Computed values

When a pair made of Ti replacing Si and P replacing Si in beta-Si3N4 (space group P6_3/m) (charge -2, spin 1/2, about C1 symmetry, nucleus: Ti with 4 N at 1.93 to 1.99 Å, part of the defect and with the most spin) is calculated with r2SCAN on HSE06 geometries (remark: transition-metal guests' couplings missed their lab check; the orbital term is left out, and may be large; in a test radical the isotropic part was over 25% off the all-electron value), the axial ⁴⁷Ti hyperfine coupling b (A∥ = a + 2b) is -13.3 MHz.
When Lu on Hf's site next to Ti on Hf's site in monoclinic HfO2 (space group P21/c) (charge 0, spin 1/2, about C1 symmetry, nucleus: Ti with 7 O at 1.82 to 2.24 Å, part of the defect, 2.08 Å from the atom with the most spin) is calculated with DD-PBE0 on HSE06 geometries (remark: transition-metal guests' couplings missed their lab check; the orbital term is left out, and may be large), the axial ⁴⁷Ti hyperfine coupling b (A∥ = a + 2b) is -0.26 MHz.
When Ti replacing Mg in rock-salt MgO (charge 0, spin 1, about C2h symmetry, nucleus: Ti with 6 O at 2.14 to 2.19 Å, part of the defect and with the most spin) is calculated with PBEsol on HSE06 geometries (remark: transition-metal guests' couplings missed their lab check; the orbital term is left out, and may be large), the axial ⁴⁷Ti hyperfine coupling b (A∥ = a + 2b) is -7.00 MHz.
We ran HSE06 on a pair made of Ti replacing Hf and P replacing Si in hafnon (HfSiO4) (charge -1, spin 1, about Cs symmetry, nucleus: Ti with 7 O at 2.13 to 2.46 Å, part of the defect and with the most spin) (remark: transition-metal guests' couplings missed their lab check; the orbital term is left out, and may be large) and found that its axial ⁴⁷Ti hyperfine coupling b (A∥ = a + 2b) is -5.68 MHz.
We ran HSE06 on a pair made of interstitial H and Ti replacing Ga in monoclinic Ga2O3 (charge +1, spin 1/2, on the Ga site with 6 O at a mean 2.00 Å, about C1 symmetry, nucleus: Ti with 6 O at 1.95 to 2.21 Å, part of the defect and with the most spin) (remark: transition-metal guests' couplings missed their lab check; the orbital term is left out, and may be large) and found that its axial ⁴⁷Ti hyperfine coupling b (A∥ = a + 2b) is 17.8 MHz.
When a pair made of Ti replacing Si and Cl replacing C in 4H-SiC (4H polytype, charge -1, spin 1, on the quasi-cubic site of C and the quasi-cubic site of Si, about Cs symmetry, nucleus: Ti with 4 C at 2.05 to 2.47 Å and 1 Cl at 2.37 Å, part of the defect and with the most spin) is calculated with DD-PBE0 on HSE06 geometries (remark: transition-metal guests' couplings missed their lab check; the orbital term is left out, and may be large), the axial ⁴⁷Ti hyperfine coupling b (A∥ = a + 2b) is -4.49 MHz.
We ran r2SCAN on HSE06 geometries on a pair made of F replacing O and F replacing O in rutile TiO2 (charge 0, spin 1, about C2 symmetry, nucleus: Ti with 6 O at 1.91 to 2.00 Å, 3.56 Å from the atom with the most spin, mean of 2 alike) (remark: hardly checked against measurements for such a metal; the orbital term is left out, and may be large; in a test radical the isotropic part was over 25% off the all-electron value) and found that its axial ⁴⁷Ti hyperfine coupling b (A∥ = a + 2b) is -0.19 MHz.